AlPb₂Ir₃ (P4/mmm) by AM05 → theoretical electronic band gap 0.00 eV
Pt2CuB (Imma) by HSE12s → theoretical electronic band gap 0.00 eV
TiLaN₂ (R3̄m) by HSE06 → theoretical electronic band gap 0.00 eV
Ag4Zn2Al (Cmmm) by HSE03 → theoretical electronic band gap 0.00 eV
Ga3NAs2 (P3m1), +2.4% biaxial strain in the (10-10) plane by LDA → theoretical electronic band gap 0.00 eV
SnCaBeSiP₄ (I4̄) by LDA → theoretical electronic band gap 0.94 eV
GaAgPdCa (R3m) by PBEsol → theoretical electronic band gap 0.00 eV
CuAu-type InCuS₂, biaxial ε∥ = -0.5%, (001) plane by HISS → theoretical electronic band gap 1.84 eV [experiment: unstrained InCuS2 (tetragonal, I-42d): band gap 1.5 eV (direct)]
InBAl₆N₈ (P3m1) by r²SCAN → theoretical electronic band gap 1.49 eV
TaNbCo4Al6 (I4/mmm) by HSE06 → theoretical electronic band gap 0.00 eV
Ag₂MgSiS₄ (I4̄2m) by r²SCAN → theoretical electronic band gap 1.98 eV
SnSi₇ (I4̄2m), biaxial ε∥ = -1%, (001) plane by LDA → theoretical electronic band gap 0.46 eV